Calculated properties

compound, case, theory, remark, ⁶⁷Zn quadrupolar coupling constant C_Q [MHz]
InGaZnO4 in a low-density amorphous state at 5.53 g/cm³, "Zn atom (bonded to 4 O at 1.93 to 2.04 Å), defect-free, melt-quenched sample 8", LAK on r²SCAN geometries, such values missed their lab check; a learned potential made the glass, 18.0